Computed values

crystal & case & theory & upward displacement of the Sr atom at 139.5 fs [angstrom] & upward displacement of the Sr atom at 160.5 fs [angstrom] & upward displacement of the Sr atom at 184.5 fs [angstrom] \\
\hline
bare tetragonal SrTiO3(001), TiO2-ended & recoil ejection of Sr from the surface, 1.21 nm² slab at 0 K, Sr launched at 21.69 eV along the outward normal from 1.85 Å below the top atom, 12 bonds to substrate O, single run & r2SCAN molecular dynamics & 6.55 & 7.03 & 7.54 \\